According to revTPSS, Cs$_{2}$LiCrH$_{6}$ (space group P-3m1) (AFM stacking of FM (0001) layers) (remark: doubtful: it includes the strain energy of another functional's geometry) has a ΔE vs. ferromagnetic start of 0.07 meV per Cr atom.
At the DFT-PBEsol level, Sc3Cu2Li (space group P4/mmm) shows an atomic volume of 17.9 A^3/atom.